{"formula": "stibioclaudetite (SbAsO3)", "xc": "r2SCAN+rVV10 shifted to the HSE06 gap", "principal refractive index at 589 nm (axis inclined 62° to c)": 2.09, "RI at 589 nm (along b)": 2.14, "index of refraction at 25° to the a-axis for a wavelength of 589 nm": 2.17}
{"formula": "Ag4TeSe2", "sg": "P1, no. 1", "xc": "r2SCAN shifted to the HSE06 gap", "refractive index at 589 nm for light polarized at 33° to b": 4.01, "index of refraction at 589 nm almost perpendicular to the ab-plane": 3.52, "index of refraction at 41° to the a-axis for a wavelength of 589 nm": 3.61}